First-principles data

[DFT (r2SCAN)] In4N5Sc (Cmc21): volume per atom = 15 Å^3/atom
[r²SCAN+rVV10] BiCsO2 (C2/c): formation enthalpy = -1.5 eV/atom
[r²SCAN+D4] aluminum oxybromide (Pmmn): formation enthalpy = -2.4 eV/atom
[r²SCAN+rVV10] CuI5Mg2 (Cmcm) (remark: or more): m_h* along the heaviest direction = 50 m0
[r²SCAN+D4] Br4Cl4GaP (P-4m2): formation enthalpy = -0.8 eV/atom
[r²SCAN+rVV10] CuNbS5Sn (P21/m): splitting between the top two valence bands at the VBM = 0.14 eV, minimum energy separation to the next conduction band for states near the CBM = 0.06 eV, minimum splitting between the top two valence bands near the VBM = 0.01 eV, hole effective mass along the lightest in-plane direction = 0.56 m0, in-plane m*_h,max/m*_h,min = 8.6
[r²SCAN+rVV10] nepheline (NaAlSiO4) (P63): computed band-gap energy = 5.3 eV
[DFT (r2SCAN)] Si2Tc2Y (I4/mmm): volume per atom = 17 Å^3/atom